Computed values

According to r2SCAN meta-GGA, Mg4VO5 (R-3m) has a total magnetic moment per atom of 0.00 μB/atom.